DFT results

LaPrMn4Si4 in P4/mmm, tetragonal by r2SCAN (remark: 4f moments left out) -> maximum atomic magnetic moment μ_max 3.50 μ_B, net magnetization 0.00 T, magnitude of the spin polarisation P at the Fermi energy 0.00 %, magnetic energy difference ΔE = E_other − EFM (lowest-energy other order) -113 meV per magnetic atom
Sc3NiAs2 in Pnma, orthorhombic by r2SCAN -> bulk modulus B 104 GPa
La2MoO6 in P212121 by r2SCAN -> crystal density 5.77 g/cc, decomposition energy (negative if stable) 43 meV atom⁻¹, cohesive energy per atom 6.53 eV per atom
MgHgTe2 in Pmn21 by r2SCAN+rVV10 -> volume 34 A^3/atom